DFT results

HSE06 hybrid DFT run on Sc3C (P63/mcm) finished: DOS near EF (about ±0.2 eV) = 1.115 states/eV per atom
DFT-LDA run on Ta₂Pd intermetallic (I4/mmm) finished: DOS near EF (about ±0.2 eV) = 0.874 states/eV per atom, Fermi-surface average of vF = 3.988 10⁵ m/s
DFT-LDA run on VWS2Te2 (P3m1) finished: DOS near EF (about ±0.2 eV) = 0.413 states/eV per atom, spin polarization near the Fermi level = -44.49 %, largest local magnetic moment (spin contribution) = 0.532 μB
HSEsol run on Sn4S5 (I4/m), +2.4% biaxial strain in the (110) plane (remark: doubtful: the cells may differ in a second way, such as a distortion that only some of them made, so their differences needn't come from the stated change) finished: DOS near EF (about ±0.2 eV) = 0.121 states/eV per atom, strain energy = 1.372 meV atom⁻¹, mean in-plane stress (negative in compression) = 1.019 GPa
HSE12 run on SrCaMg₄Si₂Sn₂ (Amm2), in the unit cell of SrCaMg₄Ga₂Sn₂ finished: DOS near EF (about ±0.2 eV) = 0.235 states/eV per atom
LDA (VWN) run on VB (Pnma) finished: DOS near EF (about ±0.2 eV) = 0.274 states/eV per atom
r2SCAN meta-GGA run on HfAuAgZn (F-43m) finished: DOS near EF (about ±0.2 eV) = 0.343 states/eV per atom, Fermi-surface average of vF = 6.568 10⁵ m/s
DFT (PBEsol) run on MgTiRuIr intermetallic (F4̄3m), (111)-plane biaxial strain: +1% finished: DOS near EF (about ±0.2 eV) = 0.713 states/eV per atom, Fermi-surface average of vF = 4.359 10⁵ m/s, strain energy = 2.948 meV atom⁻¹, mean in-plane stress (negative in compression) = 3.276 GPa
WC run on fluorite-type PtSn₂ (Fm3̄m) finished: DOS near EF (about ±0.2 eV) = 0.348 states/eV per atom, Fermi-surface average of vF = 8.992 10⁵ m/s
r2SCAN meta-GGA run on Ru₂Rh intermetallic (C2/c) finished: DOS near EF (about ±0.2 eV) = 0.851 states/eV per atom, directionally averaged resistivity–mean free path product = 6.661 10⁻¹⁶ Ω m²
DFT (PBEsol) run on SnSTe (P6̄m2) finished: DOS near EF (about ±0.2 eV) = 0.637 states/eV per atom
HSE06+D3(BJ) run on TiPtS₂Se₂ (P3̄m1), P = 6 GPa finished: DOS near EF (about ±0.2 eV) = 0.133 states/eV per atom
r2SCAN meta-GGA run on Ru3CuAl2 (P3m1) finished: DOS near EF (about ±0.2 eV) = 0.866 states/eV per atom, direction-averaged ωp = 4.307 eV, basal-plane Drude plasma energy ħω_p = 4.739 eV, free-carrier plasma energy in the c direction = 3.275 eV, directionally averaged resistivity–mean free path product = 9.264 10⁻¹⁶ Ω m², ρ0λ within the basal plane = 7.767 10⁻¹⁶ Ω m²
DFT (PBEsol) run on Zr₃Nb₃Ir₂ intermetallic (R32), in the unit cell of Ti₃Nb₃Ir₂ finished: DOS near EF (about ±0.2 eV) = 0.731 states/eV per atom
MS2 run on ZrZnGa₂ intermetallic (P4/mmm), P = 1.5 GPa finished: DOS near EF (about ±0.2 eV) = 0.238 states/eV per atom, Fermi-surface average of vF = 9.253 10⁵ m/s
r²SCAN-L run on V₃Mo₂Pd intermetallic (P4/mmm) finished: DOS near EF (about ±0.2 eV) = 1.077 states/eV per atom